{"compound": "tetragonal Hf3Ge2", "space_group": "P4/mbm, no. 127", "system": "dilute Sb solute", "method": "DFT-r2SCAN", "heat of solution of antimony on the germanium sublattice [eV]": -0.40, "Ge-site substitutional solution enthalpy of Sb at solute saturation [eV]": 0.34, "volume change per Sb atom substituting for Ge [Å³]": 7.9, "binding energy between a vacancy and substitutional antimony on the germanium site [eV]": 0.45}